DFT results

Compound & Symmetry & Case & Functional & Result \\
\hline
tetragonal SnGe₆Si & I4̄ & +2% (001) biaxial strain & DFT-PBEsol & softest optical mode frequency at q = 0 (negative if unstable) 68.40 cm-1 \\
rhombohedral Pb₂CdSn₂S₅ & R3̄m & -0.75% (0001) biaxial strain & DFT (r2SCAN) & volume per atom 24.3 Å^3/atom \\
rhombohedral Pb₂CdSnTe₄ & R3m & +2% [0001] uniaxial strain & DFT-PBEsol & volume per atom 31.3 Å^3/atom \\
cubic CsK₃AuCl₃ & Pm3̄m & +1.5% (111) biaxial strain & DFT (r2SCAN) & strain energy per atom 0.950 meV/atom; mean in-plane stress (negative in compression) 0.275 GPa \\